Task: estimate the rVV10 result for m-gallium(II) telluride (+4.5% axial strain in the [010] direction).
Answer: lowest zone-center optical phonon frequency (negative if imaginary) 38.21 cm⁻¹

Q: What does r2SCAN give for Al3TiRh4 (P4/mmm) (using the Mg3TiRh4 cell parameters)?
A: The lowest zone-center optical phonon frequency (negative if imaginary) is 112.8 cm⁻¹.

Q: What does PBEsol give for Cd5S4Se (Cm)?
A: The lowest zone-center optical phonon frequency (negative if imaginary) is 40.18 cm⁻¹.

Q: What does N12 give for AgCuIn2Te4 (I-42m) ((001) plane strained biaxially by +2%)?
A: The lowest zone-center optical phonon frequency (negative if imaginary) is 39.54 cm⁻¹.